First-principles data

the N–Xe pair (neutral atoms, isolated) (spin-polarized (unrestricted), lowest state found) was studied in scalar-relativistic r²SCAN, where its ⟨S²⟩ value at R = 0.5 Å equals 0.76, its ⟨S²⟩ value at R = 0.6 Å equals 0.76, its ⟨S²⟩ value at R = 0.7 Å equals 0.75, its ⟨S²⟩ value at R = 0.8 Å equals 0.75, its ⟨S²⟩ value at R = 0.9 Å equals 0.75 and its ⟨S²⟩ value at R = 1 Å equals 0.75.

Within scalar-relativistic r²SCAN, the Mo–Xe pair (neutral atoms, isolated) (spin-polarized (unrestricted), lowest state found) is found to have a ⟨S²⟩ value at R = 1.4 Å of 2.01, a ⟨S²⟩ value at R = 1.5 Å of 6.02, a ⟨S²⟩ value at R = 1.6 Å of 6.02, a ⟨S²⟩ value at R = 1.8 Å of 6.03, a ⟨S²⟩ value at R = 2 Å of 6.03 and a ⟨S²⟩ value at R = 2.2 Å of 12.01.

the Be–Xe pair (neutral atoms, isolated) (spin-polarized (unrestricted), lowest state found) was studied in scalar-relativistic r²SCAN, where its ⟨S²⟩ value at R = 2.6 Å equals 0.00, its ⟨S²⟩ value at R = 2.8 Å equals 0.00, its ⟨S²⟩ value at R = 3 Å equals 0.00, its ⟨S²⟩ value at R = 3.25 Å equals 0.00, its ⟨S²⟩ value at R = 3.5 Å equals 0.00 and its ⟨S²⟩ value at R = 3.75 Å equals 0.00.

Within scalar-relativistic r²SCAN, the Ne–Ta pair (neutral atoms, isolated) (spin-polarized (unrestricted), lowest state found) is found to have a ⟨S²⟩ value at R = 0.6 Å of 0.75, a ⟨S²⟩ value at R = 0.7 Å of 0.75, a ⟨S²⟩ value at R = 0.8 Å of 0.75, a ⟨S²⟩ value at R = 0.9 Å of 0.77, a ⟨S²⟩ value at R = 1 Å of 0.76 and a ⟨S²⟩ value at R = 1.1 Å of 0.76.

Within scalar-relativistic r²SCAN, the Mn–Pd pair (neutral atoms, isolated) (spin-polarized (unrestricted), lowest state found) is found to have a ⟨S²⟩ value at R = 2 Å of 8.89.

an isolated pair of neutral Ar and Sn atoms (lowest electronic state found, spin-unrestricted) was studied in scalar-relativistic r²SCAN, where its ⟨S²⟩ value at R = 1.2 Å equals 2.01, its ⟨S²⟩ value at R = 1.3 Å equals 2.01, its ⟨S²⟩ value at R = 1.4 Å equals 2.01, its ⟨S²⟩ value at R = 1.5 Å equals 2.01, its ⟨S²⟩ value at R = 1.6 Å equals 2.01 and its ⟨S²⟩ value at R = 1.8 Å equals 2.01.

the Cl–Pb pair (neutral atoms, isolated) (spin-polarized (unrestricted), lowest state found) was studied in scalar-relativistic r²SCAN, where its ⟨S²⟩ value at R = 2.2 Å equals 0.75.

the Cd–Bi pair (neutral atoms, isolated) (spin-polarized (unrestricted), lowest state found) was studied in scalar-relativistic r²SCAN, where its ⟨S²⟩ value at R = 2.6 Å equals 3.76 and its ⟨S²⟩ value at R = 2.8 Å equals 3.77.

Within scalar-relativistic r²SCAN, the Na–Y pair (neutral atoms, isolated) (spin-polarized (unrestricted), lowest state found) is found to have a ⟨S²⟩ value at R = 1.1 Å of 1.01, a ⟨S²⟩ value at R = 1.2 Å of 1.01, a ⟨S²⟩ value at R = 1.3 Å of 1.01, a ⟨S²⟩ value at R = 1.4 Å of 2.13, a ⟨S²⟩ value at R = 1.5 Å of 2.13 and a ⟨S²⟩ value at R = 1.6 Å of 2.04.

the O–Sr pair (neutral atoms, isolated) (spin-polarized (unrestricted), lowest state found) was studied in scalar-relativistic r²SCAN, where its ⟨S²⟩ value at R = 1.6 Å equals 0.00.

an isolated pair of neutral Ca and Mn atoms (lowest electronic state found, spin-unrestricted) was studied in scalar-relativistic r²SCAN, where its ⟨S²⟩ value at R = 1.1 Å equals 0.75, its ⟨S²⟩ value at R = 1.2 Å equals 0.75, its ⟨S²⟩ value at R = 1.3 Å equals 0.76, its ⟨S²⟩ value at R = 1.4 Å equals 0.76, its ⟨S²⟩ value at R = 1.5 Å equals 3.81 and its ⟨S²⟩ value at R = 1.6 Å equals 3.86.

the Cd–Lu pair (neutral atoms, isolated) (spin-polarized (unrestricted), lowest state found) was studied in scalar-relativistic r²SCAN, where its ⟨S²⟩ value at R = 2.6 Å equals 0.94 and its ⟨S²⟩ value at R = 2.8 Å equals 0.92.

an isolated pair of neutral Ga and Zr atoms (lowest electronic state found, spin-unrestricted) was studied in scalar-relativistic r²SCAN, where its ⟨S²⟩ value at R = 2.2 Å equals 8.75 and its ⟨S²⟩ value at R = 2.4 Å equals 8.76.

Within scalar-relativistic r²SCAN, an isolated pair of neutral N and Si atoms (lowest electronic state found, spin-unrestricted) is found to have a ⟨S²⟩ value at R = 0.4 Å of 0.76, a ⟨S²⟩ value at R = 0.45 Å of 0.76, a ⟨S²⟩ value at R = 0.5 Å of 0.76, a ⟨S²⟩ value at R = 0.6 Å of 0.76, a ⟨S²⟩ value at R = 0.7 Å of 0.76 and a ⟨S²⟩ value at R = 0.8 Å of 0.76.

Within scalar-relativistic r²SCAN, a neutral Na atom interacting with a second neutral Na atom in vacuum (spin-polarized (unrestricted), lowest state found) is found to have a ⟨S²⟩ value at R = 1.4 Å of 0.00, a ⟨S²⟩ value at R = 1.5 Å of 0.00, a ⟨S²⟩ value at R = 1.6 Å of 0.00, a ⟨S²⟩ value at R = 1.8 Å of 0.00, a ⟨S²⟩ value at R = 2 Å of 0.00 and a ⟨S²⟩ value at R = 2.2 Å of 0.00.

Within scalar-relativistic r²SCAN, the Be–Ga pair (neutral atoms, isolated) (spin-polarized (unrestricted), lowest state found) is found to have a ⟨S²⟩ value at R = 0.8 Å of 3.75, a ⟨S²⟩ value at R = 0.9 Å of 3.75, a ⟨S²⟩ value at R = 1 Å of 3.75, a ⟨S²⟩ value at R = 1.1 Å of 3.75, a ⟨S²⟩ value at R = 1.2 Å of 3.75 and a ⟨S²⟩ value at R = 1.3 Å of 3.75.

Within scalar-relativistic r²SCAN, an isolated pair of neutral Ga and Kr atoms (lowest electronic state found, spin-unrestricted) is found to have a ⟨S²⟩ value at R = 2 Å of 0.76, a ⟨S²⟩ value at R = 2.2 Å of 0.76, a ⟨S²⟩ value at R = 2.4 Å of 0.76, a ⟨S²⟩ value at R = 2.6 Å of 0.76, a ⟨S²⟩ value at R = 2.8 Å of 0.76 and a ⟨S²⟩ value at R = 3 Å of 0.76.

the Sn–Tl pair (neutral atoms, isolated) (spin-polarized (unrestricted), lowest state found) was studied in scalar-relativistic r²SCAN, where its ⟨S²⟩ value at R = 0.9 Å equals 0.75, its ⟨S²⟩ value at R = 1 Å equals 0.75, its ⟨S²⟩ value at R = 1.1 Å equals 0.76, its ⟨S²⟩ value at R = 1.2 Å equals 0.76, its ⟨S²⟩ value at R = 1.3 Å equals 0.76 and its ⟨S²⟩ value at R = 1.4 Å equals 0.76.

Within scalar-relativistic r²SCAN, an isolated pair of neutral Cu and Y atoms (lowest electronic state found, spin-unrestricted) is found to have a ⟨S²⟩ value at R = 0.25 Å of 0.00, a ⟨S²⟩ value at R = 0.3 Å of 0.00, a ⟨S²⟩ value at R = 0.35 Å of 0.00, a ⟨S²⟩ value at R = 0.4 Å of 0.00, a ⟨S²⟩ value at R = 0.45 Å of 0.00 and a ⟨S²⟩ value at R = 0.5 Å of 0.00.

Within scalar-relativistic r²SCAN, the S–Nb pair (neutral atoms, isolated) (spin-polarized (unrestricted), lowest state found) is found to have a ⟨S²⟩ value at R = 0.2 Å of 0.78, a ⟨S²⟩ value at R = 0.25 Å of 3.75, a ⟨S²⟩ value at R = 0.3 Å of 3.75, a ⟨S²⟩ value at R = 0.35 Å of 3.75, a ⟨S²⟩ value at R = 0.4 Å of 0.75 and a ⟨S²⟩ value at R = 0.45 Å of 0.75.

Within scalar-relativistic r²SCAN, the Mg–Co pair (neutral atoms, isolated) (spin-polarized (unrestricted), lowest state found) is found to have a ⟨S²⟩ value at R = 1 Å of 0.76, a ⟨S²⟩ value at R = 1.1 Å of 0.77, a ⟨S²⟩ value at R = 1.2 Å of 0.79, a ⟨S²⟩ value at R = 1.3 Å of 0.78, a ⟨S²⟩ value at R = 1.4 Å of 1.23 and a ⟨S²⟩ value at R = 1.5 Å of 1.19.

the B–Sr pair (neutral atoms, isolated) (spin-polarized (unrestricted), lowest state found) was studied in scalar-relativistic r²SCAN, where its ⟨S²⟩ value at R = 0.4 Å equals 0.75, its ⟨S²⟩ value at R = 0.45 Å equals 0.75, its ⟨S²⟩ value at R = 0.5 Å equals 0.75, its ⟨S²⟩ value at R = 0.6 Å equals 0.76, its ⟨S²⟩ value at R = 0.7 Å equals 0.76 and its ⟨S²⟩ value at R = 0.8 Å equals 0.76.

Within scalar-relativistic r²SCAN, the Cr–Ge pair (neutral atoms, isolated) (spin-polarized (unrestricted), lowest state found) is found to have a ⟨S²⟩ value at R = 1.2 Å of 6.08, a ⟨S²⟩ value at R = 1.3 Å of 6.10, a ⟨S²⟩ value at R = 1.4 Å of 6.13, a ⟨S²⟩ value at R = 1.5 Å of 6.18, a ⟨S²⟩ value at R = 1.6 Å of 6.27 and a ⟨S²⟩ value at R = 1.8 Å of 6.59.

Within scalar-relativistic r²SCAN, the Al–Pt pair (neutral atoms, isolated) (spin-polarized (unrestricted), lowest state found) is found to have a ⟨S²⟩ value at R = 0.6 Å of 3.76, a ⟨S²⟩ value at R = 0.7 Å of 3.76, a ⟨S²⟩ value at R = 0.8 Å of 3.76, a ⟨S²⟩ value at R = 0.9 Å of 3.76, a ⟨S²⟩ value at R = 1 Å of 3.76 and a ⟨S²⟩ value at R = 1.1 Å of 0.75.